At the r2SCAN level, a two-dimensional (2D) nanosheet of MoWTaS<sub>6</sub> shows a lattice constant a of 3.251 Å, a lattice constant b of 16.88 Å, a mean distance to the nearest neighbour of 2.414 Å, a height between the outermost atoms of 3.108 Å, a shortest distance from Ta to its first shell of neighbours of 2.440 Å and a longest distance from Ta to its first shell of neighbours of 2.478 Å. At the PBE level, Mn2AuGa (P4/mmm) shows a lattice constant a of 3.296 Å, a lattice constant c of 5.649 Å, a density of 10.19 g/cm³ and a mean distance to the nearest neighbour of 2.712 Å. At the PBE level, GaAl<sub>2</sub>InO<sub>6</sub> (No. 146) shows a lattice constant a of 5.069 Å, a lattice constant c of 13.49 Å, a density of 5.549 g/cm³, a mean distance to the nearest neighbour of 1.926 Å, a shortest distance from O to its first shell of neighbours of 1.888 Å and a longest distance from O to its first shell of neighbours of 2.095 Å. According to PBEsol, SiGe (No. 156) has a lattice constant a of 3.914 Å, a lattice constant c of 12.92 Å, a density of 3.903 g/cm³, a mean distance to the nearest neighbour of 2.392 Å and a shortest distance from Si to another atom of 2.363 Å. At the PBEsol level, AlNb<sub>2</sub>C MAX phase (No. 194) shows a lattice constant a of 3.090 Å, a lattice constant c of 13.84 Å, a density of 6.522 g/cm³, a mean distance to the nearest neighbour of 2.340 Å, a shortest distance from Nb to its first shell of neighbours of 2.168 Å and a longest distance from Nb to its first shell of neighbours of 2.168 Å. Experiment gives it a = 3.107, c = 13.888 Å (polycrystal, aluminium-poor samples) and a density of 6.5 g/cm³ (theoretical density from lattice parameters). At the r2SCAN level, MoTa<sub>2</sub>C<sub>3</sub> (No. 12) (+1.5% uniaxial strain along [001]) shows a lattice constant a of 13.66 Å, a lattice constant b of 3.124 Å, a lattice constant c of 6.357 Å, a density of 12.43 g/cm³, a mean distance to the nearest neighbour of 2.194 Å and a shortest distance from Ta to its first shell of neighbours of 2.180 Å. At the PBE level, Ru<sub>3</sub>Sr<sub>2</sub>BaO<sub>9</sub> (No. 65) shows a lattice constant a of 5.638 Å, a lattice constant b of 16.91 Å, a lattice constant c of 4.003 Å, a density of 6.613 g/cm³ and a mean distance to the nearest neighbour of 2.146 Å. At the PBE level, PtMnTb (No. 26) shows a lattice constant a of 4.264 Å, a lattice constant b of 8.080 Å and a lattice constant c of 6.988 Å. According to PBE, Ti<sub>2</sub>Zr<sub>3</sub>Hf<sub>3</sub>O<sub>16</sub> (No. 5) (-0.5% biaxial strain in the (010) plane) has a lattice constant a of 11.45 Å, a lattice constant b of 5.090 Å, a lattice constant c of 10.06 Å, a density of 7.204 g/cm³, a mean distance to the nearest neighbour of 1.983 Å and a shortest distance from Ti to its first shell of neighbours of 1.839 Å. According to PBEsol, Ni<sub>3</sub>Pd<sub>3</sub>GeSi<sub>2</sub> (No. 174) (+1.6% biaxial strain in the (0001) plane) has a lattice constant a of 6.248 Å, a lattice constant c of 3.382 Å, a density of 9.065 g/cm³, a mean distance to the nearest neighbour of 2.380 Å, a shortest distance from Si to its first shell of neighbours of 2.314 Å and a longest distance from Si to its first shell of neighbours of 2.489 Å. According to PBE+U, iron antimonate (No. 109) has a lattice constant a of 6.637 Å and a lattice constant c of 6.250 Å. At the PBE+D3(BJ) level, BiSb<sub>3</sub>S<sub>3</sub>Te<sub>3</sub> (No. 160) (-2% uniaxial strain along [100]) shows a lattice constant a of 4.061 Å, a lattice constant c of 57.33 Å, a density of 6.325 g/cm³, a mean distance to the nearest neighbour of 2.828 Å, a shortest distance from Bi to its first shell of neighbours of 2.733 Å and a longest distance from Bi to its first shell of neighbours of 2.745 Å.